tungsten, substitutional Cd (Cd_W); DFT (PBEsol) (remark: this method missed its lab check); triply degenerate eigenvalue of the elastic dipole tensor (> 0 for dilatation of the crystal) 5.0 eV
3C-silicon carbide, C antisite on the Si site (C_Si), in its lowest form at each charge; DD-r2SCAN (remark: not checked against measurements); isotropic elastic dipole in charge state 0 (positive for lattice expansion) -14.2 eV
molybdenum, substitutional Al (Al_Mo); DFT (PBEsol) (remark: this method missed its lab check); triply degenerate eigenvalue of the elastic dipole tensor (> 0 for dilatation of the crystal) -2.2 eV
silicon, Co interstitial (Co_i), in the lowest form on its migration path; DFT (r2SCAN) (remark: this method missed its lab check); principal value of the isotropic elastic dipole tensor, P, for q = +1 and EF = E_VBM (positive = expansive) 1.7 eV
silver, substitutional Ir (Ir_Ag); RPBE (remark: the same calculation in PBEsol missed its lab check); triply degenerate eigenvalue of the elastic dipole tensor (> 0 for dilatation of the crystal) -3.0 eV
B2 ruthenium aluminide, substitutional Re impurity at the Ru site (Re_Ru); RPBE (remark: not checked against measurements); triply degenerate eigenvalue of the elastic dipole tensor (> 0 for dilatation of the crystal) 2.1 eV
MgO (space group Fm-3m), interstitial H, in the lowest form on its migration path; DFT (PBEsol) (remark: not checked against measurements); principal value of the isotropic elastic dipole tensor, P, for q = -1 and EF = E_VBM (positive = expansive) 11.1 eV
rhodium, C interstitial (C_i), in the lowest form on its migration path; DFT (r2SCAN) (remark: the same calculation in PBEsol missed its lab check); triply degenerate eigenvalue of the elastic dipole tensor (> 0 for dilatation of the crystal) 14.3 eV